DFT results

With r2SCAN+rVV10, we obtain for the reaction C5H7O2* + H2 → Hacac + H* at a full inhibitor layer of acetylacetone (enol) (bound by Hacac + OH* → C5H7O2* + H2O; 3.6 per nm²) on a-Al2O3 with an OH site density of 7.2 sites/nm² (1.11 nm² surface unit cell) (remark: one patch of a glass that a learned potential made; the slab has a lower form) a H–O separation at the saddle point for the bond that forms of 0.99 Å, a H–Al separation at the saddle point for the bond that forms of 1.62 Å, an interatomic H–H distance at the TS for a bond that breaks of 1.71 Å, a smallest of the 3 scissile oxygen–aluminum bond distances at the transition state of 1.95 Å, a longest oxygen–aluminum distance in the transition state among the 3 such bonds broken in the reaction of 3.41 Å and a lower limit of the transition-state imaginary frequency of 160 cm^-1.
With DD-r2SCAN, we obtain for a S substitutional on O in monoclinic HfO2 [P21/c] (O sublattice position coordinated by 3 Hf atoms, mean separation 2.08 Å, total spin magnetization 0 μB (charge state +8), 1 μB (charge state +7)) (remark: it has rearranged away from the named sites; the same atoms are lower as another defect; one charge is never the lowest (negative U); an unsure charge correction; the carrier changes its orbital on the way; one vibration describes it poorly; the host also self-traps holes; such barriers missed their lab check, and real ones can be far lower) a classical hole capture barrier at charge +7 from the configuration coordinate diagram of 0.30 eV and a Marcus activation energy for hole capture by the defect in charge state +7 of 0.12 eV.